DFT results

* Ga₂O₃ (amorphous), Ga atom (bonded to 5 O at 1.82 to 2.19 Å), quenched, defect-free, sample ID 3: r2SCAN with semicore states (remark: such values missed their lab check; a learned potential made the glass; the sign means little, as η is near 1) C_Q(⁷¹Ga) 22.8 MHz
* bare a-InGaZnO₄ surface, C atom (in C4H10Ga; bonded to 3 H and C; one of 2 alike) of reacted GaEt3 (split into C4H10Ga (on O) and C2H5 (on Ga)), coverage 0.86 × 10¹⁴ cm⁻²: HSE06 ΔSCF on r2SCAN+rVV10 geometries (remark: its lab check passed, but had no case like this; one small patch, and a learned potential made the glass; other products may be lower) C 1s core-electron binding energy (CEBE) from the adsorbate-free substrate's vacuum level on a scale anchored to one measured line 289.88 eV
* clean (0001) facet of Ru, (cyclopentadienyl)tris(dimethylamido)hafnium adsorbed on a full inhibitor layer of butanoic acid (bound by nPrCOOH → C4H7O2* + ½ H2; 6.3 per nm²), less one molecule per cell,, lateral cell area: 1.57 nm²: rev-vdW-DF2//r2SCAN+rVV10 (remark: not checked against measurements) adsorption energy of the intact molecule, negative when bound -0.51 eV
* electron-induced heterolytic cleavage PO₂I → POI⁺ + O⁻ in the gas phase: CCSD(T)//ωB97X-D3(BJ) (remark: not checked against measurements) thermochemical reaction threshold ΔE(0 K) 13.24 eV